Task: estimate the HSEsol result for rhombohedral ordered Sn0.875Si0.125 (space group R3m) (+0.75% biaxial strain parallel to (11-20)).
Answer: mean atomic volume 32.5 Å³/atom

Q: What does SevenNet-0 (machine-learned potential) give for hexagonal Zr2TaB6 (space group P6/mmm)?
A: The bulk modulus B is 268 GPa.

Task: estimate the PBEsol+D3 result for rhombohedral ordered In0.5Ga0.25Al0.25As (space group R3m).
Answer: formation energy -0.28 eV/atom

In experiments on WOCl4 (I4), the formation enthalpy is -671 kJ/mol (298 K).
Q: What does HSE06+D3(BJ) give for triclinic WOCl4 (space group P-1)?
A: The formation energy is -1.22 eV/atom.

Task: estimate the DFT-PBEsol result for tetragonal AgCuMgSiSe4 (space group I-4) (remark: without LO-TO splitting).
Answer: ω_max(Γ) 397 1/cm

Task: estimate the revTPSS result for trigonal SrNiSeO6 (space group P312).
Answer: mean atomic volume 12.5 Å³/atom

Task: estimate the OFR2 result for tetragonal ordered Hf0.25Zr0.75TaN (space group I4mm).
Answer: calculated bandgap energy 0.00 eV

Task: estimate the DFT-PBEsol result for RbKCa2As2 (space group P4mm).
Answer: lowest optical phonon frequency at Γ (imaginary shown as negative) 46.47 1/cm, mean electronic dielectric constant ε∞ 5.959 and n∞ (orientational average) 2.441

Q: What does DFT (LDA) give for monoclinic Bi4SOSe2Cl4 (space group Cm)?
A: The formation energy is -0.77 eV/atom.

Task: estimate the TM result for orthorhombic AgCu3 (space group Cmmm).
Answer: density of states N(E) averaged over approximately EF ± 0.2 eV 0.299 states/eV per atom and average Fermi velocity 9.827 10⁵ m/s

Task: estimate the DFT (LDA) result for rhombohedral KAuF6 (space group R-3).
Answer: harmonic mean of the directional hole effective masses 3.818 m_e

Q: What does evGW0@r2SCAN give for rhombohedral ScAs3Se6 (space group R3m)?
A: The calculated bandgap energy is 1.06 eV.